Calculated properties

Within r²SCAN+rVV10//rev-vdW-DF2, the reaction CH3C* → CH3* + C* on Si/Ti-terminated Ti5Si3(0001) (remark: not checked against measurements; run without spin, with rev-vdW-DF2's change with spin added; the program warned about an electronic state; an adsorbed atom has sunk below the surface) is found to have a reaction energy (each species adsorbed separately) of -2.98 eV.
Mg$_\text{i}$ in rhombohedral BTO in R3m, #160 was studied in DFT (r2SCAN), where its distance from the Mg atom to its nearest neighbour, O (charge +2) equals 1.92 Å.